* Nb5Pt in C2/m, #12: DFT-r2SCAN lowest zone-centre optic mode frequency (negative when imaginary) 105.1 cm-1
* MgZn2Hg2Te5 in Cm, #8: WC average electron effective mass 0.06 m₀
* Ba3Ni4Ge16 in I4/mmm: DFT-PBE heat of formation -0.30 eV per atom
* IrSiP in Pmn21, #31, (010) plane strained biaxially by -0.75%: PET-OMat-S (machine-learned potential) E_strain 1.373 meV atom⁻¹, ⟨σ∥⟩ (tension positive) -1.970 GPa
* Ag3AsSe3 in R3c, #161, +1.5% biaxial strain parallel to (0001), zero out-of-plane strain: DFT-PBEsol average electron effective mass 0.38 m₀
* Cd3Hg2S3Te2 in I-4m2, #119, -1.2% strain applied along the [001] axis: DFT-HSE06 lattice constant a 4.396 Å, lattice constant c 30.28 Å, ρ_calc 6.185 g/cm^3, average nearest-neighbour interatomic distance 2.631 Å, shortest Te–neighbor distance in the first coordination shell 2.794 Å, longest Te bond length in the first coordination shell 2.799 Å
* Co7Al in Fm-3m, +0.75% biaxial strain in the (001) plane: DFT-PBEsol ρ_calc 8.566 g/cm^3, average nearest-neighbour interatomic distance 2.463 Å, shortest Al–neighbor distance in the first coordination shell 2.463 Å, longest Al bond length in the first coordination shell 2.484 Å, strain perpendicular to the (001) plane -0.967 %
* C8H12S4 in P-1, #2: DFT (LDA) calculated Eg 1.34 eV